Calculated properties

Ni3Ti-type TiPd₃, Hf at the Ti position (HfTi) (site 1 of 2), 1 in 12 by HSE (remark: doubtful: it includes the strain energy of another functional's geometry) -> ΔE_sub -0.92 eV
ordered NbMoS₁.₅Se₂.₅ in P3m1, trigonal, Sb at the Se position (SbSe) (site 2 of 5), 1 in 15 by HSE (remark: doubtful: it includes the strain energy of another functional's geometry) -> ΔE_sub 2.07 eV
Hf₆BGe₂ in P31m, trigonal, W at the Hf position (WHf) (14-fold site), 1 in 18 by r²SCAN -> ΔE_sub 0.42 eV
Ti₄Nb₂CN₅ in C2/m, monoclinic, O at the N position (ON) (site 3 of 3), 1 in 15 by TM (remark: doubtful: it includes the strain energy of another functional's geometry) -> ΔE_sub -1.71 eV
B2 IrAl, Au at the Al position (AuAl), 1 in 16 by r²SCAN -> ΔE_sub 3.26 eV
Nb₁₅Rh in Pm-3m, cubic, Sc at the Nb position (ScNb) (site 4 of 4), 1 in 30 by r²SCAN -> ΔE_sub 0.61 eV
In₃Sn in P4/mmm, tetragonal, Pb at the Sn position (PbSn), 1 in 8 by HSE (remark: doubtful: the cells may differ in a second way, such as a distortion that only some of them made, so their differences needn't come from the stated change) -> ΔE_sub -0.06 eV
Si2C in Cm, S substituting for C (site 1 of 4), 1 in 12 by mBEEF (remark: doubtful: it includes the strain energy of another functional's geometry) -> ΔE_sub 1.33 eV
PtAgCu₅Al in R3m, rhombohedral, Mg at the Ag position (MgAg), 1 in 4 by r2SCAN+SOC (remark: doubtful: it includes the strain energy of another functional's geometry) -> ΔE_sub -1.12 eV
hexagonal WSi₂ in P6₂22, hexagonal, Gd at the W position (GdW), 1 in 9 by SevenNet-0 (machine-learned potential) -> ΔE_sub -0.11 eV
HfTa2Nb3N6 in P-6m2, O substituting for N (next to 6 Nb), 1 in 24 by HSE -> ΔE_sub -0.70 eV
Ga2SeS in R3m, Sb substituting for S, 1 in 7 by r2SCAN+D3(BJ) -> ΔE_sub 2.20 eV